Computed values

1. BeCdO2 (I-42d), (110) surface, 4.9 Å film: optB86b-vdW valence band maximum below the vacuum level 5.87 eV